First-principles data

Formula; Space group; Theory; Remark; Result
W5ReSi12; Cmme, orthorhombic; r2SCAN meta-GGA; with spin-orbit coupling; decomposition energy (negative if stable) 31 meV atom⁻¹
BaPbS2; Amm2, orthorhombic; r2SCAN+rVV10; -; decomposition energy (negative if stable) 17 meV atom⁻¹
Zr13Nb3N16; P-6m2, hexagonal; r2SCAN meta-GGA; -; "decomposition energy (negative if stable) 49 meV atom⁻¹; Fermi-level density of states 0.21 per eV per atom"
HfTi2Ir5; Amm2, orthorhombic; r2SCAN meta-GGA; -; "decomposition energy (negative if stable) 1 meV atom⁻¹; Fermi-level density of states 0.48 per eV per atom"
Cu5Sn4Bi2; P-3m1, trigonal; r2SCAN+rVV10; with spin-orbit coupling; decomposition energy (negative if stable) 54 meV atom⁻¹
HgMnTe3O12; P2; r2SCAN+U; -; decomposition energy (negative if stable) 46 meV atom⁻¹
Ir2Ga2Sn; P-4c2; r2SCAN meta-GGA; with spin-orbit coupling; decomposition energy (negative if stable) 53 meV atom⁻¹
Ba4Mn4MoO3(PO4)(P2O7)3; P1, triclinic; r2SCAN+U; -; decomposition energy (negative if stable) 27 meV atom⁻¹
Mg3VO4; Pm-3m, cubic; r2SCAN+U; -; decomposition energy (negative if stable) 18 meV atom⁻¹
PbNd6O4(PO4)4; P-1, triclinic; HSE06 hybrid DFT; with spin-orbit coupling; decomposition energy (negative if stable) 43 meV atom⁻¹
La16TbIr15O48; P1, triclinic; r2SCANh; -; decomposition energy (negative if stable) 64 meV atom⁻¹
LiMg7Hg23BS32; Cm, monoclinic; HSEsol; -; decomposition energy (negative if stable) 35 meV atom⁻¹
Ga4Ti7O16; R-3m, rhombohedral; r2SCAN meta-GGA; -; "decomposition energy (negative if stable) 109 meV atom⁻¹; Fermi-level density of states 0.15 per eV per atom"
Cs2SmYS4; Pmma, orthorhombic; r2SCAN meta-GGA; -; decomposition energy (negative if stable) 1 meV atom⁻¹
CeTi14Sn4TcO40; P-1, triclinic; r2SCAN meta-GGA; -; decomposition energy (negative if stable) 49 meV atom⁻¹
Na2Li7Mg3Au6In3Sn3; P3m1; r2SCAN+rVV10; -; "decomposition energy (negative if stable) 27 meV atom⁻¹; E_coh 2.97 eV per atom; Fermi-level density of states 0.25 per eV per atom"
Ho2Ge2O7; Fd-3m, cubic; r2SCAN meta-GGA; -; decomposition energy (negative if stable) -51 meV atom⁻¹
TaPt9Sn2; P-3m1; r2SCAN meta-GGA; with spin-orbit coupling; decomposition energy (negative if stable) 45 meV atom⁻¹
NiV2O6; Pmc21, orthorhombic; r2SCAN+U; -; decomposition energy (negative if stable) 22 meV atom⁻¹
BaPbBiSbO6; P21, monoclinic; r2SCAN meta-GGA; with spin-orbit coupling; decomposition energy (negative if stable) 33 meV atom⁻¹
Cs2Rb2CaIn2As4; Pccm, orthorhombic; r2SCAN+rVV10; -; decomposition energy (negative if stable) 28 meV atom⁻¹
ThPd3Be2; P6/mmm, hexagonal; r2SCAN meta-GGA; with spin-orbit coupling; decomposition energy (negative if stable) 33 meV atom⁻¹
BaCu2TiS4; Ama2; r2SCAN+rVV10; -; decomposition energy (negative if stable) -26 meV atom⁻¹
Mg3BeGa5; P321, trigonal; r2SCAN meta-GGA; -; "decomposition energy (negative if stable) 47 meV atom⁻¹; Fermi-level density of states 0.18 per eV per atom"